amorphous InGaZnO4 of low density (5.53 g/cm³), O atom (bonded to 1 In, 1 Ga and 2 Zn at 1.86 to 2.20 Å), defect-free, quenched sample 2 by r2SCAN with semicore states (remark: such values missed their lab check; a learned potential made the glass) → ¹⁷O NMR quadrupolar coupling parameter C_Q 3.78 MHz
α-cristobalite SiO2(101) with 4.9 single silanols per nm², reaction O-SiH3* + N2H4 → O-SiH2(NHNH2)* + H2 (co-reactant's ligand exchange; following O-H* + SiH3(NiPr2) → O-SiH3* + HNiPr2; the grafted Si is bonded to one O of the surface), 1.63 nm² cell by rev-vdW-DF2//r2SCAN+rVV10 (remark: r2SCAN+rVV10 missed its lab check on barriers; a higher saddle may lie on the way) → surface reaction barrier from the adsorbed reactant, E_act 1.39 eV, ΔETS with reactants at infinite separation as reference 0.46 eV, ΔE‡_rev (adsorbed products) 1.42 eV